DFT results

HSE06//r2SCAN+rVV10 gives hydroxylated MgO(111), with 13.1 bridging OH per nm², after replacing 13.1 OH per nm² by Br (0.92 nm² cell) (remark: a rebuilt layer, which a real surface needn't reach) a shift of the vacuum level from the unmodified surface, relative to the potential deep in the slab of 3.93 eV.
rev-vdW-DF2//r2SCAN+rVV10 predicts that initially bare Si(111), with adatoms and rest atoms (2×2), after adsorbing 7.8 F per nm² (1.53 nm² cell) (remark: a rebuilt layer, which a real surface needn't reach; r2SCAN+rVV10 missed its lab check on level shifts) has a shift of the vacuum level from the unmodified surface, relative to the potential deep in the slab of 1.22 eV.
rev-vdW-DF2//r2SCAN+rVV10 gives initially bare Cu2O(111), after replacing 2.4 O per nm² by 2 Cl each (1.24 nm² cell) (remark: a rebuilt layer, which a real surface needn't reach) a shift of the vacuum level from the unmodified surface, relative to the potential deep in the slab of 0.70 eV.
rev-vdW-DF2//r2SCAN+rVV10 gives initially bare bixbyite Y2O3(111), after adsorbing 9.3 HBr per nm² (1.94 nm² cell) (remark: a rebuilt layer, which a real surface needn't reach) a shift of the vacuum level from the unmodified surface, relative to the potential deep in the slab of 1.17 eV.
HSE06//r2SCAN+rVV10 gives initially bare hexagonal La2O3(0001), after replacing 3.3 O per nm² by 2 Cl each (1.20 nm² cell) (remark: a rebuilt layer, which a real surface needn't reach) a shift of the vacuum level from the unmodified surface, relative to the potential deep in the slab of 1.66 eV.
r2SCAN+rVV10 predicts that H-adsorbed GaAs(110) (θ = 13.3 H/nm², initially adsorbate-free surface) (surface area of 1.35 nm² per cell) (remark: a rebuilt layer, which a real surface needn't reach; this method missed its lab check on level shifts) has a shift of the vacuum level from the unmodified surface, relative to the potential deep in the slab of -0.57 eV.
RPBE//r2SCAN+rVV10 gives a rearranged form of amorphous Al2O3 with OH, after replacing 0.9 OH per nm² by Br (1.11 nm² cell) (remark: a rebuilt layer, which a real surface needn't reach; one patch of a glass that a learned potential made) a shift of the vacuum level from the unmodified surface, relative to the potential deep in the slab of 0.70 eV.
HSE06//r2SCAN+rVV10 predicts that initially bare rutile SnO2(110), after replacing 1.6 O per nm² by S (surface area of 1.29 nm² per cell) (remark: sensitive to the slab's thickness) has a shift of the vacuum level from the unmodified surface, relative to the potential deep in the slab of 0.06 eV.
RPBE//r2SCAN+rVV10 gives hydroxylated m-ZrO$_{2}$(001) [7.5 bridging OH nm⁻², 5.6 OH nm⁻² → Br] (surface area of 1.07 nm² per cell) a shift of the vacuum level from the unmodified surface, relative to the potential deep in the slab of 1.50 eV.
rev-vdW-DF2//r2SCAN+rVV10 predicts that tetragonal SrTiO$_{3}$(001), SrO-ended, hydroxylated and restructured, bearing OH bridged between two Sr as well as lattice OH, with 1.7 OH nm⁻² replaced by Cl (surface area of 1.21 nm² per cell) has a shift of the vacuum level from the unmodified surface, relative to the potential deep in the slab of 1.36 eV.
r2SCAN+rVV10 predicts that diamond(111), with one H on each top C atom, after adsorbing 6.8 HF per nm² (surface area of 0.88 nm² per cell) (remark: a rebuilt layer, which a real surface needn't reach; this method missed its lab check on level shifts) has a shift of the vacuum level from the unmodified surface, relative to the potential deep in the slab of 0.94 eV.
r2SCAN+rVV10 gives Cl-exchanged OH,H-co-terminated Ge(100)-(2×1) (one OH and one H per dimer, every OH on the same side of the row) with 1.6 OH per nm² converted to Cl (surface area of 1.28 nm² per cell) (remark: this method missed its lab check on level shifts) a shift of the vacuum level from the unmodified surface, relative to the potential deep in the slab of 0.59 eV.